Calculated properties

Formula	System	Functional	Remark	Highest occupied level of the slab (relative to vacuum) [eV]	Lowest unoccupied level of the slab (relative to vacuum) [eV]
H-terminated Si(111) (one H per top Si atom) with 7.8 H per nm² replaced by Br	lateral cell area of 1.15 nm²	HSE06//r²SCAN+rVV10	r2SCAN+rVV10 missed its lab check on level shifts	-5.88	-4.29